Crystal	Space group	System	Method	Remark	Result
BaSr₂Ru₃O₉	P4/mmm, #123	biaxially strained by +0.5% in the (100) plane	PBEsol	doubtful	density of states within about 0.4 eV of the Fermi level 0.592 states/eV per atom; largest spin moment on one atom 1.243 μB; energy relative to the unstrained cell 0.629 meV/atom
NbMo₃S₈	Imm2, #44	-	LDA	doubtful	density of states within about 0.4 eV of the Fermi level 0.240 states/eV per atom
AuCu₅Sn₄Bi₂	Cm, #8	biaxially strained by -0.75% in the (001) plane	PBEsol	-	density of states within about 0.4 eV of the Fermi level 0.372 states/eV per atom; mean in-plane stress, positive in tension -1.192 GPa
Fe₂OF₃	Amm2, #38	-	r2SCAN	doubtful	density of states within about 0.4 eV of the Fermi level 0.463 states/eV per atom; spin polarisation near the Fermi level -99.98 %
SnFeGe	Ima2, #46	FM spin arrangement	PBE	-	density of states within about 0.4 eV of the Fermi level 0.587 states/eV per atom; spin polarisation near the Fermi level -22.01 %; largest spin moment on one atom 1.546 μB
Mo₃Si₅C₈	P3m1, #156	-	optB86b-vdW	-	density of states within about 0.4 eV of the Fermi level 0.407 states/eV per atom
TaNbMo₂Al₁₂	Pmmm, #47	-3.6% strain along the [100] axis, no transverse cell relaxation	vdW-DF	-	density of states within about 0.4 eV of the Fermi level 0.348 states/eV per atom
MgTi2O4	Fd-3m	-1.6% biaxial strain in the (001) plane	PBEsol	-	density of states within about 0.4 eV of the Fermi level 0.558 states/eV per atom; energy relative to the unstrained cell 3.754 meV/atom; mean in-plane stress, positive in tension -3.363 GPa